Calculated properties

TaAu, (101)-oriented film, about 12 Å thick ({111} on the underlying cubic axes), with V for the outermost Ta / GAM / electronic density of states near the Fermi level (within about 0.2 eV) 0.868 states/eV per atom / electron spin polarization in an energy window around EF 17.40 % / largest local magnetic moment (spin contribution) 2.552 μB